{"formula": "fluorine-terminated silicon (111) with one fluorine atom on each outermost silicon atom", "case": "surface Si atom (bonded to 3 Si, and to Cl of the adsorbate; 1.6 Å below the adsorbate-free surface's top heavy atom) beside reacted HfCl4 (split into Cl3FHf (with F from the slab, on F) and Cl (on Si)), coverage 0.87 per nm²", "xc": "r2SCAN+rVV10", "remark": "an idealized termination; other products may be lower", "d_min(Si–Si) [Å]": 2.33, "largest bond length d(Si–Si) [Å]": 2.36, "surface–adsorbate Si–Cl bond length [Å]": 2.08}